crystal & system & method & remark & result \\
\hline
the aqueous cleavage of the Si-O bond of Si(OH)2F-OSiH3 (a cluster model of SiO2) by HF2⁻ & 1 further explicit water, etchant at 1 mol/L, associative path & DLPNO-CCSD(T)/CBS//B3LYP-D4 plus ωB97M-V/SMD solvation & this method missed its lab check; with so few waters the separated reactants lie too high, so the etchant seems too reactive & Gibbs energy of the reactant complex relative to the separated reactants (25 °C) 7.2 kJ/mol; Gibbs energy of the first transition state relative to the separated reactants (Si-F forms, 25 °C) 22.4 kJ/mol; Gibbs energy of the intermediate relative to the separated reactants (adduct, 25 °C) 5.3 kJ/mol; Gibbs energy of the second transition state relative to the separated reactants (Si-O breaks and H transfer, 25 °C) 34.0 kJ/mol; Gibbs energy of the product complex relative to the separated reactants (25 °C) -19.3 kJ/mol \\
the aqueous cleavage of the Ge-O bond of Ge(OH)3-OSiH3 (a cluster model of SiGe's oxide) by OH⁻ & 6 further explicit waters, etchant at 1 mol/L, associative path & r²SCAN-D4/SMD//B3LYP-D4 & this method missed its lab check & Gibbs energy of the reactant complex relative to the separated reactants (25 °C) -21.9 kJ/mol; Gibbs energy of the first transition state relative to the separated reactants (Ge-O forms, 25 °C) 3.0 kJ/mol; Gibbs energy of the first intermediate relative to the separated reactants (adduct, 25 °C) -1.2 kJ/mol; Gibbs energy of the second intermediate relative to the separated reactants (adduct, 25 °C) -32.0 kJ/mol; Gibbs energy of the third transition state relative to the separated reactants (Ge-O breaks, 25 °C) -2.3 kJ/mol; Gibbs energy of the product complex relative to the separated reactants (25 °C) -28.1 kJ/mol \\
the aqueous cleavage of the Zn-S bond of Zn(OH)(H2O)2-SH (a cluster model of ZnS) by HCl & 3 further explicit waters, etchant at 1 mol/L, its parts already together, a path on which the metal first binds the new group & ωB97M-V/C-PCM//B3LYP-D4 & this method missed its lab check; includes the metal's uptake of water; the metal may hold too few waters & Gibbs energy of the reactant complex relative to the separated reactants (25 °C) -77.3 kJ/mol; Gibbs energy of the first transition state relative to the separated reactants (Zn-Cl forms, 25 °C) -66.0 kJ/mol; Gibbs energy of the intermediate relative to the separated reactants (with the bond whole and a new group other than water on the metal, 25 °C) -94.2 kJ/mol; Gibbs energy of the second transition state relative to the separated reactants (Zn-S breaks, 25 °C) -35.2 kJ/mol; Gibbs energy of the product complex relative to the separated reactants (25 °C) -43.4 kJ/mol \\
F⁻-induced Si–N bond scission in Si(NH$_2$)$_3$-NH$_2$ (a cluster representing silicon nitride) in water & 6 further explicit waters, etchant at 1 mol/L, associative path & PBE0-D3(BJ)/SMD//B3LYP-D4 & this method missed its lab check & Gibbs energy of the reactant complex relative to the separated reactants (25 °C) 4.0 kJ/mol; Gibbs energy of the first transition state relative to the separated reactants (Si-F forms, 25 °C) 42.1 kJ/mol; Gibbs energy of the first intermediate relative to the separated reactants (adduct, 25 °C) 31.1 kJ/mol; Gibbs energy of the second transition state relative to the separated reactants (H transfer, 25 °C) 23.5 kJ/mol; Gibbs energy of the second intermediate relative to the separated reactants (adduct, 25 °C) 9.1 kJ/mol; Gibbs energy of the third transition state relative to the separated reactants (Si-N breaks, 25 °C) 32.3 kJ/mol \\
NH$_2$O⁻-mediated Si–Ge bond scission in the SiGe model cluster Si(GeH$_3$)$_2$(OH)-GeH$_3$ in water & 3 further explicit waters, etchant at 1 mol/L, associative path & LC-ωPBE-D3(BJ)/SMD//B3LYP-D4 & this method missed its lab check & Gibbs energy of the reactant complex relative to the separated reactants (25 °C) -23.3 kJ/mol; Gibbs energy of the first transition state relative to the separated reactants (Si-O forms and H transfer, 25 °C) 21.2 kJ/mol; Gibbs energy of the first intermediate relative to the separated reactants (adduct, 25 °C) 3.4 kJ/mol; Gibbs energy of the second intermediate relative to the separated reactants (with the bond broken and a new group on the center, 25 °C) 2.8 kJ/mol; Gibbs energy of the third transition state relative to the separated reactants (H transfer, 25 °C) 10.3 kJ/mol; Gibbs energy of the product complex relative to the separated reactants (25 °C) -78.2 kJ/mol \\
aqueous oxidation of the Si(OH)$_2$-Si back bond at an edge site of an H-capped Si10 cluster modelling silicon (100), by H$_2$O$_2$ with F⁻ & 3 further explicit waters, etchant at 1 mol/L, its parts already together, multistep oxidation & ωB97M-V/SMD//B3LYP-D4 & this method missed its lab check & Gibbs energy of the reactant complex relative to the separated reactants (25 °C) -2.5 kJ/mol; Gibbs energy of the first transition state relative to the separated reactants (Si-F forms, 25 °C) 33.1 kJ/mol; Gibbs energy of the first intermediate relative to the separated reactants (adduct, 25 °C) 11.7 kJ/mol; Gibbs energy of the second transition state relative to the separated reactants (Si-Si breaks, 25 °C) 17.2 kJ/mol; Gibbs energy of the second intermediate relative to the separated reactants (with the bond broken and a new group on the center, 25 °C) 3.7 kJ/mol; Gibbs energy of the third transition state relative to the separated reactants (Si-O forms, O-O breaks and 2 H transfers, 25 °C) 58.5 kJ/mol \\
SiH(SiH$_3$)$_2$-SiH$_3$ silicon model cluster with its Si-Si bond oxidized by H$_2$O$_2$ + H$_3$O⁺ in aqueous solution & 3 further explicit waters, etchant at 1 mol/L, its parts already together, one-step oxidation & LC-ωPBE-D3(BJ)/SMD//B3LYP-D4 & this method missed its lab check & Gibbs energy of the reactant complex relative to the separated reactants (25 °C) 22.9 kJ/mol; Gibbs energy of the transition state relative to the separated reactants (2 Si-O bonds form, Si-Si breaks, O-O breaks and 3 H transfers, 25 °C) 148.8 kJ/mol \\
scission by aqueous HF$_2$⁻ of the Sn–N bond in a SnF$_3$-NHSn(OH)$_3$ cluster modeling the oxidized surface of tin nitride & 3 further explicit waters, etchant at 1 mol/L, a path on which the metal first binds the new group & r²SCAN-D4/SMD//B3LYP-D4 & this method missed its lab check; includes the metal's uptake of water; the metal may hold too few waters; forms with a further bridge, which can be much lower, were left out & Gibbs energy of the reactant complex relative to the separated reactants (25 °C) -179.8 kJ/mol; Gibbs energy of the first transition state relative to the separated reactants (Sn-F forms and H transfer, 25 °C) -150.2 kJ/mol; Gibbs energy of the first intermediate relative to the separated reactants (with the bond whole and a new group other than water on the metal, 25 °C) -228.7 kJ/mol; Gibbs energy of the second transition state relative to the separated reactants (Sn-F forms, Sn-O breaks and H transfer, 25 °C) -163.0 kJ/mol; Gibbs energy of the second intermediate relative to the separated reactants (with the bond whole and a new group other than water on the metal, 25 °C) -248.3 kJ/mol; Gibbs energy of the third transition state relative to the separated reactants (Sn-O forms, Sn-N breaks and H transfer, 25 °C) -137.9 kJ/mol \\
aqueous Si(OH)$_2$F-OSiH$_3$ + H$_3$PO$_4$ reaction (Si–O cleavage, SiO$_2$ cluster model) & 1 further explicit water, etchant at 1 mol/L, associative path & LC-ωPBE-D3(BJ)/SMD//B3LYP-D4 & this method missed its lab check & Gibbs energy of the reactant complex relative to the separated reactants (25 °C) 12.2 kJ/mol; Gibbs energy of the first transition state relative to the separated reactants (Si-O forms, 25 °C) 30.3 kJ/mol; Gibbs energy of the first intermediate relative to the separated reactants (adduct, 25 °C) 21.5 kJ/mol; Gibbs energy of the second transition state relative to the separated reactants (H transfer, 25 °C) 53.9 kJ/mol; Gibbs energy of the second intermediate relative to the separated reactants (adduct, 25 °C) 51.8 kJ/mol; Gibbs energy of the product complex relative to the separated reactants (25 °C) 27.9 kJ/mol \\
scission by aqueous OH⁻ of the Ge–N bond in a GeF$_3$-NH$_2$ cluster modeling the oxidized surface of germanium nitride & 3 further explicit waters, etchant at 1 mol/L, associative path & LC-ωPBE-D3(BJ)/SMD//B3LYP-D4 & this method missed its lab check & Gibbs energy of the reactant complex relative to the separated reactants (25 °C) 42.3 kJ/mol; Gibbs energy of the first transition state relative to the separated reactants (Ge-O forms and H transfer, 25 °C) 42.4 kJ/mol; Gibbs energy of the first intermediate relative to the separated reactants (adduct, 25 °C) -89.9 kJ/mol; Gibbs energy of the second intermediate relative to the separated reactants (adduct, 25 °C) -59.5 kJ/mol; Gibbs energy of the third transition state relative to the separated reactants (2 H transfers, 25 °C) -60.6 kJ/mol; Gibbs energy of the third intermediate relative to the separated reactants (adduct, 25 °C) -130.7 kJ/mol \\
OH⁻-mediated Sn–O bond scission in the SnO$_2$ model cluster Sn(OH)F$_2$-OSn(OH)$_3$ in water & 3 further explicit waters, etchant at 1 mol/L, hydrolysis & ωB97M-V/C-PCM//B3LYP-D4 & this method missed its lab check; includes the metal's uptake of water; the metal may hold too few waters; forms with a further bridge, which can be much lower, were left out & Gibbs energy of the reactant complex relative to the separated reactants (25 °C) -241.5 kJ/mol; Gibbs energy of the transition state relative to the separated reactants (Sn-O breaks, 25 °C) -186.2 kJ/mol; Gibbs energy of the product complex relative to the separated reactants (25 °C) -197.9 kJ/mol \\
the aqueous cleavage of the Si-N bond of Si(NH2)3-NH2 (a cluster model of silicon nitride) by water & 4 further explicit waters, in pure water, associative path & LC-ωPBE-D3(BJ)/SMD//B3LYP-D4 & this method missed its lab check & Gibbs energy of the reactant complex relative to the separated reactants (25 °C) 8.4 kJ/mol; Gibbs energy of the first transition state relative to the separated reactants (Si-O forms, 25 °C) 73.6 kJ/mol; Gibbs energy of the first intermediate relative to the separated reactants (adduct, 25 °C) -11.8 kJ/mol; Gibbs energy of the second intermediate relative to the separated reactants (adduct, 25 °C) -9.1 kJ/mol; Gibbs energy of the second transition state relative to the separated reactants (Si-N breaks, 25 °C) -4.3 kJ/mol; Gibbs energy of the product complex relative to the separated reactants (25 °C) -76.6 kJ/mol \\